Simulation summary

formula & symmetry & system & theory & surface energy γ [J/m²] \\
\hline
RbNiCl3 & P63/mmc & (21-30) surface, ending in Cl over Cl, Rb and Cl & r²SCAN+U & 0.19 \\
AlAs (aluminum arsenide) & - & (100) face, outermost layer half a layer of Al, subsurface As & DFT (r2SCAN) & 1.21 \\
Sc-Pd-Cu compound Sc2PdCu & P4/mmm & (001) face, outermost layer half a layer of Pd, subsurface Sc & DFT (r2SCAN) & 1.62 \\
ZrMnP (zirconium manganese phosphide) & Pnma & (210) face, outermost layer P, subsurface Zr & DFT (r2SCAN) & 1.67 \\
MgZn2N2 (magnesium zinc nitride) & P-3m1 & (0001) face, outermost layer Zn, subsurface N & DFT (r2SCAN) & 0.72 \\
rock-salt SnTe & - & (110) face, outermost layer half a layer of SnTe, subsurface SnTe & r²SCAN+rVV10 & 0.41 \\
KAl2(PO4)2(OH)·4H2O & Pba2 & (100) surface, ending in H over O & r²SCAN+rVV10 & 0.71 \\
Co-Ga compound CoGa5 & I4/mcm & (001) face, outermost layer half a layer of Ga, subsurface 2 Ga & DFT (r2SCAN) & 1.05 \\
CuAsO3 & R-3 & (2-1-19) surface, ending in O over Cu2As2O4 & DFT (r2SCAN) & 0.22 \\
Bi12SnO20 (bismuth tin oxide) & I23 & (310) face, outermost layer Bi (out of Bi2O4), subsurface half a layer of O, O, 2 O, half a layer of O, BiO4 (out of Bi2O4) and Bi2O & DFT (r2SCAN) & 0.55 \\
BaCu2O2 (barium copper oxide) & I41/amd & (100) face, outermost layer half a layer of Cu, subsurface BaCuO2 & DFT (r2SCAN) & 0.66 \\
SrSb2 (strontium antimonide) & P21/m & (10-2) face, outermost layer Sb, subsurface SrSb & r²SCAN+rVV10 & 0.53 \\
YHfRh2 & P4/mmm & (110) surface, ending in YHfRh2 over YHfRh2 & DFT (r2SCAN) & 1.40 \\
Nd-Ni-Ga compound NdNiGa2 & Cmmm & (131) face, outermost layer Ni, subsurface Ga & DFT (r2SCAN) & 1.27 \\
Ta12O29 (tantalum oxide) & C2/m & (001) face, outermost layer 2 O, subsurface O, 2 O and 3 Ta & DFT (r2SCAN) & 0.70 \\
Eu-Pb compound Eu5Pb3 & I4/mcm & (100) face, outermost layer Eu, subsurface Pb & DFT (r2SCAN) & 0.88 \\